First-principles data

When the etch step (*CH2)(*O)2SiF + HF(g) + HF(g) → (*CH2)(*O)SiF2 + *OH + HF(g) (HF breaking the Si-O back bond, with a second HF as the proton's relay; CH2 in place of one of the site's O neighbours) on α-cristobalite SiO2 cut along the (101) plane and hydroxylated to 4.9 Q³ Si–OH groups per nm² (in-plane cell area of 1.63 nm²) is calculated with transition-state theory on HSE06-D3(BJ)//r²SCAN+rVV10 (remark: r2SCAN+rVV10 missed its lab check on barriers; a higher saddle may lie on the way), the log₁₀[k(25 °C)/s⁻¹] for reaction from the adsorbed complex is -18.1, the log₁₀[k(250 °C)/s⁻¹] for reaction from the adsorbed complex is -5.3 and the log₁₀[k(600 °C)/s⁻¹] for reaction from the adsorbed complex is 1.5.
When the reaction CH2CH(CH3)2* → H* + CH2C(CH3)2(g) (β-hydride elimination; the group's β H atom goes to the Si atom that bore the alkyl) at the two atoms of one dimer (Si-CH2CH(CH3)2 and Si-H) on 2×1-reconstructed Si(001) with all other surface sites terminated by H (simulation cell of area 2.36 nm²) is calculated with transition-state theory on r²SCAN+rVV10 (remark: not checked against measurements), the barrier-crossing rate constant at 400 °C expressed as log10(k/s⁻¹) is -7.4, the barrier-crossing rate constant at 600 °C expressed as log10(k/s⁻¹) is -2.6, the barrier-crossing rate constant at 800 °C expressed as log10(k/s⁻¹) is 0.4 and the barrier-crossing rate constant at 1000 °C expressed as log10(k/s⁻¹) is 2.5.
We ran transition-state theory on HSE06-D3(BJ)//r²SCAN+rVV10 on the reaction Si2H6(g) → Si2H5* + H* (dissociative adsorption; Si2H5 goes to the Ge atom and H to the Si atom) at neighbouring atoms of two dimers in one row (bare Si and bare Ge) on bare silicon (001) wafer surface, 2×1 reconstructed (surface supercell of 2.36 nm²) (remark: r2SCAN+rVV10 missed its lab check on barriers; a state with two lone dangling bonds may have a lower, spin-polarized form) and found that its lg(k/s⁻¹), adsorbed state → TS, at 800 °C is 10.0 and its lg(k/s⁻¹), adsorbed state → TS, at 1000 °C is 10.4.